First-principles data

According to rev-vdW-DF2, solid Fe(C9H10BN6)2 (C9H10BN6 has SMILES c1cnn([BH-](n2cccn2)n2cccn2)c1) (molecular crystal, space group P42/ncm, Z = 4 in the primitive cell) has a mean Fe–N bond distance of 1.942 Å, a shortest C···H contact between neighbouring molecules of 2.66 Å, a shortest B···H contact between neighbouring molecules of 2.87 Å and a shortest H···H contact between neighboring molecules of 2.16 Å.